{"formula": "Cd8S5Te3", "sg": "No. 8", "xc": "PBEsol", "computed gap between filled and empty levels [eV]": 0.000}
{"formula": "Hg5S2Te3", "sg": "No. 22", "case": "I(Te) defect (site 1 of 2), 1 in 9", "xc": "SOGGA", "computed gap between filled and empty levels [eV]": 0.000}
{"formula": "As6Ga8PSb", "sg": "No. 6", "case": "Se(As) defect (site 6 of 6), 1 in 12", "xc": "r²SCAN", "computed gap between filled and empty levels [eV]": 0.000}
{"formula": "Al3N2P", "sg": "Cm", "case": "neutral N vacancy (site 4 of 4), 36-atom cell", "xc": "revPBE0", "computed gap between filled and empty levels [eV]": 1.022, "net spin moment of the cell [μB]": 1, "largest spin moment on one atom [μB]": 0.063}
{"formula": "AlIn5P3Sb3", "sg": "No. 8", "case": "Sn(Sb) defect (next to 4 In), 1 in 9", "xc": "r²SCAN", "computed gap between filled and empty levels [eV]": 0.000}
{"formula": "YScO2 (yttrium scandium oxide)", "sg": "No. 166", "case": "neutral O(i) defect, 28-atom cell", "xc": "LDA", "computed gap between filled and empty levels [eV]": 0.000}
{"formula": "F5N2Sb", "sg": "No. 71", "case": "As(N) defect, 1 in 8", "xc": "rVV10", "computed gap between filled and empty levels [eV]": 1.411}
{"formula": "rhombohedral lanthanum gallium oxide", "sg": "No. 167", "case": "Ru(Ga) defect, 1 in 8", "xc": "HSE06", "computed gap between filled and empty levels [eV]": 2.215, "net spin moment of the cell [μB]": 1, "largest spin moment on one atom [μB]": 0.829}
{"formula": "FO3SeY", "sg": "No. 14", "case": "P(O) defect (3-fold site), 1 in 12", "xc": "AM05", "computed gap between filled and empty levels [eV]": 0.704}
{"formula": "3R-gallium monoselenide", "case": "Re(Ga) defect (site 2 of 2), 25% Re", "xc": "HSE06", "remark": "doubtful: the k-points may have missed a band edge, or a crossing of bands", "computed gap between filled and empty levels [eV]": 0.049}
{"formula": "laitakarite (Bi4Se3)", "xc": "HSE06+D3(BJ)", "computed gap between filled and empty levels [eV]": 0.038}
{"formula": "In4As3Sb", "sg": "P1", "case": "Ge substituting for Sb, 1 in 4", "xc": "r²SCAN", "computed gap between filled and empty levels [eV]": 0.000}
{"formula": "Bi2OS2", "sg": "No. 129", "case": "C(S) defect (4-fold site), 12.5% C", "xc": "HSE06+D3(BJ)", "computed gap between filled and empty levels [eV]": 0.000}
{"formula": "Cu3PSe4", "sg": "Pmn21", "case": "V substituting for Cu (site 1 of 2), 1 in 12", "xc": "r²SCAN+D3(BJ)-ATM", "computed gap between filled and empty levels [eV]": 0.141}
{"formula": "As5In6Sb", "sg": "No. 5", "xc": "r²SCAN", "computed gap between filled and empty levels [eV]": 0.017}
{"formula": "hexagonal tungsten silicide", "case": "K(W) defect, 1 in 9", "xc": "vdW-DF-cx", "computed gap between filled and empty levels [eV]": 0.000}